Compound; Symmetry; Case; Theory; Remark; Result
B6N3P2As; P3m1; neutral N vacancy (site 3 of 3), 48-atom cell; v2-sregTM; -; density of states within about 0.4 eV of the Fermi level 0.078 states/eV per atom
Pt2NiCu3; I41/amd; (001) surface, 22.0 Å film; optPBE-vdW; doubtful: it includes the strain energy of another functional's geometry; surface energy 1.72 J/m2
Co2Cu2Al; I4/mmm; -; SevenNet-l3i5 (machine-learned potential); doubtful: it relaxed to a cell whose proportions differ from the given one's by over 8%; "shear modulus (Hill average) 66.01 GPa; Young's modulus (Hill average) 174.9 GPa; elastic constant C11 204.9 GPa; elastic constant C12 156.8 GPa; elastic constant C13 146.6 GPa; elastic constant C33 189.2 GPa"
Ca2GaBi4; I4/mmm; neutral calcium vacancy, supercell size: 28 atoms; DFT-r2SCAN; -; density of states within about 0.4 eV of the Fermi level 0.439 states/eV per atom
Ag2AuGaF6; C2/m; neutral copper interstitial, supercell size: 30 atoms; DFT-r2SCAN; -; "net spin moment of the cell 1 μB; largest spin moment on one atom 0.444 μB"
Ba3Ir4In4; I-42m; neutral iridium antisite on the indium site, supercell size: 33 atoms; r²SCAN+SOC; -; density of states within about 0.4 eV of the Fermi level 0.626 states/eV per atom
HfCrFeAl; F-43m; -; MACE-MPA-0 (machine-learned potential); -; "longitudinal speed of sound in a polycrystal 5.266 km/s; transverse speed of sound in a polycrystal 3.069 km/s; elastic Debye temperature 416.6 K"
Ti2ZrMoSe7Te; Pm; -; r²SCAN+rVV10; -; "mean distance from Zr to its 6 nearest neighbours 2.681 Å; mean distance from Mo to its 6 nearest neighbours 2.580 Å"